First-principles data

With HSE06 hybrid DFT, we obtain for an O vacancy in monoclinic hafnium(IV) oxide (in its lowest form at each charge) (remark: not checked against measurements) an ε(2+/+) − Ev of 3.65 eV, a pressure coefficient of ε(+2/+1) − EV of -13 meV/GPa and a rate of change with pressure of EC − ET for the (+2/+1) level of 13 meV/GPa.
With r²SCAN with HSE06 band edges, we obtain for substitutional C on the O site in magnesium aluminium oxide spinel (remark: the host's gap may be too narrow) an ε(+/0) − Ev of 3.09 eV, an Ec − ε(+/0) of 4.10 eV, an ε(0/-) − Ev of 4.20 eV, an Ec − ε(0/-) of 2.98 eV, an ε(-/2-) − Ev of 5.43 eV and an Ec − ε(-/2-) of 1.75 eV.
With HSE06 hybrid DFT, we obtain for Ru on C's site in C (space group Fd-3m) (remark: less sure for a partly filled d or f shell; the host's gap may be too narrow) an ε(+/0) − Ev of 0.13 eV, an Ec − ε(+/0) of 5.16 eV, an ε(0/-) − Ev of 4.92 eV and an Ec − ε(0/-) of 0.38 eV.
Calculations on Si on Ga's site next to a vacancy of O in InGaZnO4 (space group P2/m) (with its cations ordered, on the O site with 2 Ga + 2 Zn neighbours at a mean 1.99 Å, net spin 1 μB at charge +2 and 0 μB at charge +1, in a metastable form at charge +2) with DD-r²SCAN (remark: one charge is never the lowest (negative U); the pair isn't bound at some charges) yield an ε(2+/+) − Ev of 2.35 eV and an Ec − ε(2+/+) of 1.73 eV.
With DD-RSH-CAM, we obtain for a H interstitial defect in zincblende gallium monophosphide (remark: this method missed its lab check) an ε(+/-) − Ev of 1.31 eV and an Ec − ε(+/-) of 1.00 eV.
Calculations on substitutional Ni on the Si site in 3C-carborundum (space group F-43m) (in its lowest form at each charge) with DD-r²SCAN (remark: not checked against measurements) yield an ε(+/0) − Ev of 0.64 eV, a pressure coefficient of ε(+1/0) − EV of 8 meV/GPa and a rate of change with pressure of EC − ET for the (+1/0) level of -9 meV/GPa.
With HSE06 hybrid DFT, we obtain for interstitial Cu in monoclinic As2Se3 (space group P21/c) (remark: a lower state may be missing; less sure for a partly filled d or f shell; this method missed its lab check) an ε(+/-) − Ev of 1.73 eV and an Ec − ε(+/-) of 0.32 eV.
With DD-PBE0 on r²SCAN geometries, we obtain for one additional Ru atom in an sp²-bonded amorphous BN network (mean over cells' lowest sites) (remark: not checked against measurements; the glass is a bond-switching model; this method may prefer other sites) an ε(2+/+) − Ev of 1.08 eV and an ε(+/0) − Ev of 2.14 eV.
With r²SCAN+rVV10 on r²SCAN geometries, we obtain for an additional zinc atom in the amorphous Al2SiO5 matrix (mean over cells' lowest sites) (remark: not checked against measurements; a learned potential made the glass) an ε(2+/0) − Ev of 2.77 eV.
Calculations on an additional scandium atom in the amorphous SiO2 matrix (mean over cells' lowest sites) with HSE06 on r²SCAN geometries (remark: not checked against measurements; a learned potential made the glass) yield an ε(3+/2+) − Ev of 2.49 eV, an ε(2+/+) − Ev of 3.04 eV and an ε(+/0) − Ev of 5.44 eV.
Calculations on C on S's site in free-standing monolayer MoSSe (Janus 2H) with r²SCAN+rVV10 (remark: such values missed their lab check) yield an ε(+/0) − Ev of -0.27 eV, an Ec − ε(+/0) of 1.94 eV, an ε(+1/0) vs. vacuum of -6.15 eV, an ε(0/-) − Ev of 1.28 eV, an Ec − ε(0/-) of 0.39 eV and an ε(0/-1) vs. vacuum of -4.60 eV.
With G0W0 from r²SCAN + r²SCAN relaxation energies, we obtain for a Zn interstitial defect in cubic yttrium sesquioxide (remark: a lower state may be missing; the guest may have taken a host atom's site; a charge may not be stable; the host's gap may be too narrow; not converged with the cell's size; not checked against measurements) an ε(-/2-) − Ev of 5.29 eV.